With LC-ωPBE, we obtain for Ag2SbAsSe2 (Pmn21) (remark: doubtful: it includes the strain energy of another functional's geometry) a ΔH_mix relative to AgSbSe (Pnma) and AgAsSe (Pnma) of -8.573 meV atom⁻¹.